Computed values

Task: estimate the DFT (r2SCAN) result for a (21-31) twin boundary in hcp ruthenium (remark: not checked against measurements).
Answer: work of separation 5.08 J/m²

Q: What does rev-vdW-DF2//r2SCAN+rVV10 give for the reaction [C4H9O]* + Ru(tmm)(CO)3 → [C4H9O]Ru(tmm)(CO)2* + CO (Ru(tmm)(CO)3 = tricarbonyl(trimethylenemethane)ruthenium) at a full inhibitor layer of butanal (bound by butanal + H* → C4H9O*; 3.0 per nm²) on hydroxylated m-ZrO2(-111) with 4.5 × 10¹⁴ bridging OH/cm² (slab cell with a surface area of 1.33 nm²) (remark: not checked against measurements; an unconfirmed saddle)?
A: The transition-state energy (relative to the separated reactants) is 1.73 eV and the activation barrier (from the adsorbed state) is 2.21 eV.

Q: What does rev-vdW-DF2 give for the reaction Hf(N(CH3)2)(NH)* → Hf(N(CH3)2)N* + H* on Hf/N-terminated HfN(100) (remark: this method missed its lab check; the program warned about an electronic state; the barrier may be too low, as DFT didn't follow the whole path)?
A: The activation barrier from the adsorbed reactant is 1.20 eV.

Q: What does hybrid DFT (HSE06) give for a native phosphorus interstitial (P_i) in Ga1 P1 (charge 0, spin 1/2, about Cs symmetry, nucleus: Ga with 4 P at 2.36 to 2.37 Å, 5.42 Å from the atom with the most spin, mean of 2 alike)?
A: The net spin on the atom (in its Voronoi cell) is 0.010 electrons, the net s spin on the atom (in its PAW sphere) is 0.002 electrons and the net p spin on the atom (in its PAW sphere) is 0.007 electrons.

Task: estimate the hybrid DFT (HSE06) result for a manganese-on-silicon substitution (MnSi) in ordered Ge0.25Si0.75 (#115) (ordered alloy, 2g site coordinated by 2 Si and 2 Ge, mean distance 2.38 Å) (remark: this method missed its lab check on levels).
Answer: zero phonon line (electron capture at charge 0) 0.47 eV

Q: What does DFT (r2SCAN) give for an extra Mg atom in amorphous fluorosilicate glass (SiOF) with 7% F (charge state +1, ground-state site in each structural model, averaged over models) (remark: the glass is a bond-switching model)?
A: The Bader charge of Mg is 1.11 e and the net spin moment is 1 μB.

Task: estimate the r2SCAN on PBEsol geometries result for Si lattice sites left vacant at random in Ni2 Si1 (#62) (defect-to-lattice-site ratio 6.2:100, corresponding to 19% of the silicon positions).
Answer: rough share of the projected density of states at the Fermi level (on Si) 5 % and rough share of the projected density of states at the Fermi level (on Ni) 95 %

Task: estimate the rev-vdW-DF2 result for the reaction Al(acac)(CH3)* → Al(acac)* + CH3* on Al/Ni-terminated NiAl(110) (acac: acetylacetonate).
Answer: Al-C distance in the transition state (breaking bond) 3.01 Å, magnitude of the transition state's imaginary frequency (rigid slab) 26 cm-1, net Bader charge on the adsorbate in the transition state 0.14 e and zero-point correction to the forward barrier -0.02 eV